With r²SCAN, we obtain for Mg3Rh3Ga2B [P-62m, hexagonal] a stiffness matrix element C11 of 213 GPa, a stiffness matrix element C12 of 104 GPa, a stiffness matrix element C13 of 94.8 GPa, a stiffness matrix element C33 of 162 GPa and a stiffness matrix element C44 of 72.6 GPa.